TiNbSb (I4/mmm) / PBEsol / bulk elastic modulus: 134 GPa
Co3NiCu8 (P-3m1) / PET-OMat-S (machine-learned potential) / bulk elastic modulus: 158 GPa